Computed values

DFT (LDA) predicts that GaAlBSb3 [Imm2] has a G$_{Hill}$ of 41.55 GPa, an isotropic Young's modulus in the Voigt–Reuss–Hill (VRH) scheme of 103.6 GPa, a Hill-averaged Poisson ratio of 0.246, a H$_V$ (empirical estimate) of 6.274 GPa and a polycrystalline longitudinal elastic wave velocity v$_l$ of 4.787 km s⁻¹.